Compound & Symmetry & System & Theory & Remark & Result \\
\hline
monoclinic SnCdPb3Te5 & Cm & - & hybrid DFT (HSE06) & - & theoretical direct band gap 0.955 eV \\
PtNi2Si3 & R3m & (11-20) surface, 5.6 Å film & r²SCAN+rVV10 & - & density of electronic states g(E) within roughly 0.2 eV on either side of the Fermi level 0.408 states/eV per atom \\
Na2CdSiSe2S2 & C2 & - & AM05 & - & average electron effective mass 0.23 m0 \\
hexagonal Ga3Cu3Rh & P63/m & - & DFT (r2SCAN) & - & density of electronic states g(E) within roughly 0.4 eV on either side of the Fermi level 0.346 states/eV per atom \\
(010)-oriented orthorhombic CdSiN2 surface & Pna21 & 10.0 Å film & hybrid DFT (HSE06) & - & average nearest-neighbor distance 1.831 Å; film thickness (nucleus to nucleus) 8.991 Å; separation of the closest pair of atoms 1.648 Å \\
monoclinic Mo3NbS4Se4 & Cm & two-dimensional crystal, 1 layer & BEEF-vdW & - & density of electronic states g(E) within roughly 0.2 eV on either side of the Fermi level 0.340 states/eV per atom \\
TiPt4Ni3Si8 & Pm & neutral Ni-on-Pt antisite (site 2 of 4), 32-atom cell, from the pure elements & hybrid DFT (HSE06) & doubtful: it includes the strain energy of another functional's geometry & formation enthalpy 0.77 eV \\
monoclinic Ni3NbTi4Ge4 & Pm & neutral V_Ni (3-fold site), 24-atom cell & mBEEF & - & density of electronic states g(E) within roughly 0.4 eV on either side of the Fermi level 0.693 states/eV per atom \\
monoclinic AlSc2Y3N6 & C2/m & - & PET-OMat-S (machine-learned potential) & - & formation enthalpy -1.62 eV per atom \\
monoclinic Zn18Mg3S9PTe11 & Cm & - & DFT (r2SCAN) & - & a-axis lattice constant 17.99 Å; lattice parameter b 12.20 Å; unit-cell parameter c 10.11 Å \\
trigonal Ga3NiY3Si2 & P31m & neutral Si_Ga, 27-atom cell & r²SCAN+rVV10 & - & density of electronic states g(E) within roughly 0.4 eV on either side of the Fermi level 0.413 states/eV per atom \\
Ni8Sb & I4/mmm & - & DFT (r2SCAN) & - & a-axis lattice constant 7.553 Å; unit-cell parameter c 3.605 Å; calculated density 9.548 g/cm^3; average nearest-neighbor distance 2.446 Å; separation of the closest pair of atoms 2.408 Å \\
cubic ordered Nb3Te0.5S0.5 & Pm-3 & - & DFT (PBEsol) & - & formation enthalpy -0.23 eV per atom \\
LaZnAl & P4/nmm & In substituting for Al, 1 in 8 & optB86b-vdW & doubtful: it includes the strain energy of another functional's geometry & substitutional energy 0.16 eV \\
(100)-oriented tetragonal Ti3CN2 surface & P4/nmm & 6.0 Å film & hybrid DFT (HSE06) & - & work function φ 3.31 eV \\
rhombohedral NbTaTi2C3 & R3m & - & DFT (PBEsol) & doubtful: the cell is unstable against strain in DFT & C11 420.2 GPa; C12 117.5 GPa; C13 144.3 GPa; C33 393.0 GPa; C44 -70.87 GPa \\
rhombohedral Sc2Se3 & R-3m & - & SevenNet-0+D3(BJ) (machine-learned potential) & - & atomic volume 22.9 A^3/atom \\
(10-10)-oriented hexagonal Sc2MgB6 surface & P6/mmm & 4.7 Å film & WC & doubtful: it includes the strain energy of another functional's geometry & surface energy per unit area 3.45 J m⁻² \\
(010)-oriented monoclinic CdLiRbS2 surface & C2/m & 4.2 Å film & r²SCAN+D3(BJ)-ATM & - & theoretical VBM–CBM gap 2.88 eV \\
rhombohedral SnB2TiO6 & R-3 & substitutional vanadium on the Ti site, 1 in 4 & AM05 & - & theoretical E_LUMO − E_HOMO 0.000 eV \\
MgHfZn2 & Fm-3m & Ga substituting for Zn, 1 in 16 & hybrid DFT (HSE06) & - & substitutional energy -0.07 eV \\
tetragonal GaNi6Ta & P4/mmm & neutral V_Ta, 32-atom cell, from the pure elements & optPBE-vdW & doubtful: it includes the strain energy of another functional's geometry & formation enthalpy 2.97 eV \\
PtNiCu2Al6 & Cm & (010) surface, 4.1 Å film & DFT (r2SCAN) & - & average nearest-neighbor distance 2.445 Å; film thickness (nucleus to nucleus) 2.179 Å; separation of the closest pair of atoms 2.380 Å \\
SrLaPt2As2 & P-3m1 & (11-20) surface, 6.4 Å film & hybrid DFT (HSE06) & - & work function φ 4.03 eV \\